With WC, we obtain for LaB4C4 (space group P-6m2) (remark: doubtful: the cell and its end members may not have kept one structure) an energy of mixing from LaC8 and LaB8 in the P6/mmm structure of -328.8 meV/atom.